Calculated properties

We ran r²SCAN on Pb3CdTe4 (I4/mmm) and found that its calculated band gap is 0.00 eV.

When AlBAs2 (P3m1) (using the GaBAs2 cell parameters) is calculated with GGA-PBE, the mean nearest-neighbour distance is 2.218 Å and the average Al-site bond length (4 nearest neighbors) is 2.391 Å.

We ran GGA-PBEsol on intermetallic LaRhGa3 (I4mm) and found that its near-Fermi-level density of states (DOS, window half-width ≈ 0.2 eV) is 0.608 states/eV per atom.

We ran SevenNet-0 (machine-learned potential) on PtNi3Ge2Si2 (Pm) (under biaxial strain of +3% in the (001) plane) and found that its mean atomic volume is 13.9 A^3/atom.

When LiYF2I2 (R3m) is calculated with PBE+D3(BJ), the calculated band gap is 1.51 eV.

When InAlPAs (R3m) is calculated with DFT-LDA, the calculated band gap is 0.63 eV.

We ran DFT-LDA on tetragonal perovskite lead titanate and found that its calculated band gap is 1.65 eV.

When Ba2TiRuO6 (P4/mmm) (on the lattice of Sr2TiRuO6) is calculated with GGA-PBEsol (remark: doubtful), the magnetization M is 0.04 Bohr magnetons per atom.

When bismuth arsenide (Bi3As) (Cm) is calculated with GGA-PBE, the calculated density is 8.857 g cm⁻³, the mean nearest-neighbour distance is 2.906 Å, the lattice parameter a is 8.253 Å, the unit-cell parameter b is 4.401 Å, the c-axis lattice parameter is 7.630 Å and the cell angle beta (conventional cell) is 108.3 °.

When InGa5As5Sb (P3m1) is calculated with MACE-MPA-0 (machine-learned potential) (remark: without LO-TO splitting), the highest phonon wavenumber at q = 0 (without LO–TO splitting) is 240 cm⁻¹.

We ran GGA-PBEsol on SnGeTe2 (Fd-3m) and found that its mean atomic volume is 28.4 A^3/atom.

When scandium indium nitride (Sc2InN3) (P-3m1) (under biaxial strain of -1.2% in the (0001) plane) is calculated with PET-MAD-S 1.6 (machine-learned potential) (remark: without LO-TO splitting), the highest phonon wavenumber at q = 0 (without LO–TO splitting) is 668 cm⁻¹.